First-principles data

HSE06 gives RbTlIn2S4 (P4/mcc, #124) a theoretical min. direct gap of 2.95 eV. HSE06 gives YAg3Cl6 (R-3, #148) a theoretical min. direct gap of 4.58 eV.